DFT results

Within r²SCAN+rVV10, WTeO5 (P2/c) is found to have a density ρ of 6.52 g/cm³, an E_compound − E_competing phases of 59 meV/atom and a cohesive energy of 5.35 eV atom⁻¹.
Within r2SCAN, KPd3Si2 (P6/mmm) is found to have a net magnetic moment μ of 0.00 μB per atom.
Within r²SCAN+rVV10, CaB2S4 (I-4) is found to have a calculated E_gap of 3.70 eV.
Within HSE06, CaGeSiO5 (C2/c) is found to have a net magnetic moment μ of 0.00 μB per atom.
fresnoite (Ba2TiSi2O8) was studied in r2SCAN, where its hydrostatic piezoelectric strain constant equals 5.6 pC/N, its minimum principal piezoelectric strain coefficient for a field along the polar axis equals -1.0 pC/N, its max. piezoelectric shear coefficient d_shear equals 44.0 pC/N and its maximum thickness-shear mode (TSM) coupling k² equals 25.5 %.
ScZr (Pmmn) (temperature: 1200) was studied in PET-MAD, where its mean linear thermal expansion coefficient from 300 to 1200 K by molecular dynamics with a universal interatomic potential equals 6.8 ×10⁻⁶ K⁻¹ and its α_max − α_min among the a, b and c axes (300 K to 1200 K, uMLIP-MD) equals 8.8 ×10⁻⁶ K⁻¹.
Within r²SCAN+rVV10, averaged at 300 K, ZnGeSbP (Cc) is found to have a mean hole effective mass m_h* of 0.27 m_0.
Within r2SCAN, ordered Sc0.5Al0.5N (P3m1) is found to have a volume per atom of 11.3 Å³/atom.